DFT results

perovskite CaMoO3, substitutional antimony on the calcium site (SbCa), with 12.5% antimony by r²SCAN => DOS within ~0.4 eV of EF 0.506 states/eV per atom
cubic BaCaZnIn(1 1 0) surface (#216), film thickness 13.9 Å by GGA-PBEsol (remark: doubtful) => DOS within ~0.2 eV of EF 0.928 states/eV per atom
Sr2NiSi3 (Pmm2), neutral Si vacancy (next to 2 Ni and 1 Si), 24-atom cell, from the pure elements by HSE (remark: doubtful: it includes the strain energy of another functional's geometry) => formation energy 2.10 eV
hexagonal TiS (#187), substitutional tungsten on the titanium site (WTi), 1/18 substitution by MACE-MPA-0 (machine-learned potential) => energy of substitution 2.45 eV